Task: estimate the PBEsol result for a (10-10) film of lithium yttrium copper phosphide (LiYCu2P2) (film thickness ~14 Å).
Answer: N(E) within ~0.2 eV of EF 0.127 states/eV per atom

Q: What does r2SCAN give for the (10-10) surface of TiPo in P6_3/mmc (thickness t = 12.9 Å)?
A: The N(E) within ~0.2 eV of EF is 0.881 states/eV per atom.

Task: estimate the PBEsol result for a (100) film of potassium silver fluoride (KAgF5) (about 13 Å thick, orientation given in the ordered crystal's axes, with chlorine in place of the outermost fluorine).
Answer: N(E) within ~0.2 eV of EF 0.316 states/eV per atom

Task: estimate the vdW-DF-cx result for the (100) surface of tantalum tungsten carbide (Ta4WC5) in C2/m (thickness t = 4.5 Å) (remark: doubtful).
Answer: N(E) within ~0.2 eV of EF 0.488 states/eV per atom

Q: What does HSE06 give for the (100) surface of scandium zirconium titanium phosphide (ScZrTi2P2) in I4mm (thickness t = 3.7 Å)?
A: The N(E) within ~0.2 eV of EF is 1.175 states/eV per atom.

Q: What does LDA give for the (001) surface of Ti3Nb2C4 in C2/m (13.1 Å film)?
A: The N(E) within ~0.2 eV of EF is 0.557 states/eV per atom.

Q: What does r2SCAN+SOC give for the (110) surface of Nb2MoZn in P4/mmm (9.2 Å film)?
A: The N(E) within ~0.2 eV of EF is 0.765 states/eV per atom.

Q: What does r2SCAN give for Co3Zn in R-3m?
A: The N(E) within ~0.2 eV of EF is 0.579 states/eV per atom, the mean Fermi speed is 4.280 10⁵ m/s, the spin polarization ratio near the Fermi energy is -52.82 % and the maximum site-projected spin moment is 1.892 Bohr magnetons.

Task: estimate the r2SCAN result for manganese germanide (Mn2Ge) in I4/mmm.
Answer: N(E) within ~0.2 eV of EF 0.611 states/eV per atom, spin polarization ratio near the Fermi energy -40.81 % and maximum site-projected spin moment 3.948 Bohr magnetons

Q: What does HSE06 give for intermetallic CeRh2Sn2 in P4/nmm?
A: The N(E) within ~0.2 eV of EF is 0.517 states/eV per atom, the spin polarization ratio near the Fermi energy is -0.28 % and the maximum site-projected spin moment is 1.003 Bohr magnetons.

Q: What does PBEsol give for a (001) film of gadolinium phosphide (GdP) (roughly 8 Å in thickness, outermost Gd sites occupied by Y)?
A: The N(E) within ~0.2 eV of EF is 0.089 states/eV per atom, the spin polarization ratio near the Fermi energy is 23.39 % and the maximum site-projected spin moment is 6.796 Bohr magnetons.

Q: What does HSE06 give for the (11-20) surface of Sc4GaC2Sb in P-6m2 (8.3 Å film)?
A: The N(E) within ~0.2 eV of EF is 0.223 states/eV per atom.

Task: estimate the r2SCAN result for the (11-20) surface of tantalum tin selenide (TaSnSe2) in P6_3/mmc (thickness t = 8.5 Å) (remark: doubtful).
Answer: N(E) within ~0.2 eV of EF 0.321 states/eV per atom

Task: estimate the rMS-RPBEl result for a (001) film of intermetallic Zr3NbBi (about 11 Å thick, orientation given in the ordered crystal's axes, with arsenic in place of the outermost bismuth).
Answer: N(E) within ~0.2 eV of EF 1.191 states/eV per atom

Q: What does r2SCAN+D3(BJ) give for intermetallic InBi in P4/nmm?
A: The N(E) within ~0.2 eV of EF is 0.250 states/eV per atom and the mean Fermi speed is 7.156 10⁵ m/s.

Task: estimate the HSEsol result for the (10-11) surface of intermetallic Ag4In in R-3m (thickness t = 10.3 Å) (remark: doubtful).
Answer: N(E) within ~0.2 eV of EF 0.238 states/eV per atom

Task: estimate the r2SCAN result for the (10-11) surface of intermetallic Mg6Pt2Ag in P-3m1 (thickness t = 3.6 Å) (remark: doubtful).
Answer: N(E) within ~0.2 eV of EF 0.291 states/eV per atom

Q: What does r2SCAN give for the (10-10) surface of NiPo in P6_3/mmc (thickness t = 14.4 Å)?
A: The N(E) within ~0.2 eV of EF is 0.639 states/eV per atom.

Q: What does OFR2 give for intermetallic Ta5Nb4Pt in P4/mmm?
A: The N(E) within ~0.2 eV of EF is 1.098 states/eV per atom.

Q: What does r2SCAN+rVV10 give for intermetallic Mn4FeNi5 in P4/mmm?
A: The N(E) within ~0.2 eV of EF is 0.587 states/eV per atom, the spin polarization ratio near the Fermi energy is -50.18 % and the maximum site-projected spin moment is 3.824 Bohr magnetons.

Task: estimate the HSE06 result for the (100) surface of HfPtNiZn in I-4m2 (4.0 Å film).
Answer: N(E) within ~0.2 eV of EF 0.348 states/eV per atom

Task: estimate the WC result for a (10-10) film of potassium aluminum fluoride (K2AlF6) (about 10 Å thick, orientation given in the ordered crystal's axes, with rubidium in place of the outermost potassium).
Answer: N(E) within ~0.2 eV of EF 1.528 states/eV per atom

Q: What does LDA give for a sheet of tantalum nickel sulfide (TaNi2S3) in P2_1/m (N = 2 layers)?
A: The N(E) within ~0.2 eV of EF is 0.673 states/eV per atom.

Q: What does r2SCAN+SOC give for the (10-11) surface of intermetallic Y4Ru2Ag in R-3m (thickness t = 8.2 Å)?
A: The N(E) within ~0.2 eV of EF is 0.768 states/eV per atom.